Computed values

wurtzite aluminium nitride in #186, Ca substitutional on Al, charge +1, spin 1, about Cs symmetry, nucleus: Al with 4 N at 1.85 to 1.91 Å, 1.91 Å from the atom with the most spin, mean of 2 alike / DD-PBE0 on HSE06 geometries (remark: the isotropic part lacks core polarization) / ²⁷Al Fermi contact coupling A$_{iso}$: -13.9 MHz / b(²⁷Al) = (A$_{∥}$ − A$_{iso}$)/2: 0.41 MHz